First-principles data

Crystal, Space group, Case, Method, Remark, Result
Hf2NbTaTiC5, "Imm2, orthorhombic", -, PET-MAD-S 1.6 (machine-learned potential), -, volume 11.5 Å³ per atom
thortveitite-type Mg2As2O7, C2/m, -, PBEsol, doubtful: it includes the strain energy of another functional's geometry, formation enthalpy -1.93 eV per atom
FeI2, P-3m1, "sheet, 1 layer", MACE-MPA-0 (machine-learned potential), not the ground state; doubtful: it includes the strain energy of another functional's geometry, formation enthalpy -0.20 eV per atom
Sc5InN6, "P2/m, monoclinic", "neutral vacant nitrogen site (VN) (site 1 of 4), 24 atoms/cell", PBEsol, -, average outward displacement of the defect's nearest neighbors 0.038 angstrom; largest displacement of a host atom 0.153 angstrom